Within DFT (r2SCAN), ZnAl2SeTe3 [#1] (uniaxial strain ε = -2.25% along [001]) is found to have a maximum first-shell bond length around tellurium of 2.655 angstrom and a strain averaged over the two transverse directions of 0.597 %. Within DFT (r2SCAN), Rb2InBiI6 [#148] (fixed Cs2InBiI6 cell) is found to have a lowest optical phonon frequency at Γ (imaginary shown as negative) of 22.49 1/cm, a direction-averaged optical dielectric constant of 5.436 and a mean long-wavelength refractive index of 2.332.